First-principles data

| Compound | Space group | Method | Formation energy [eV/atom] |
|---|---|---|---|
| MgZrAu2Si2 | P-6m2, no. 187 | MACE-MPA-0 (machine-learned potential) | -0.52 |